At the PBEsol level, monoclinic CsHgFCl2 [No. 11] shows a bulk modulus of 14 GPa. At the PET-OMAD-S (machine-learned potential) level, Y3Zn2Ag [P-3m1] shows a bulk modulus of 64 GPa. According to HSE06, rhombohedral FrK2Ag3Bi2 [No. 166] has a bulk modulus of 17 GPa. According to HSE06, tetragonal YPd4Ga8 [No. 139] has a bulk modulus of 114 GPa. At the rigid-ion Morse (force field) level, monoclinic SnGe2SiO8 [No. 10] shows a bulk modulus of 271 GPa. According to MACE-MPA-0 (machine-learned potential), orthorhombic KSr2RuO5 [No. 71] (remark: not the ground state) has a bulk modulus of 85 GPa. According to HSE06, tetragonal Cs2MgBr2Cl2 [No. 139] has a bulk modulus of 17 GPa. According to PBEsol, hexagonal HfRu6Zn [No. 187] has a bulk modulus of 256 GPa.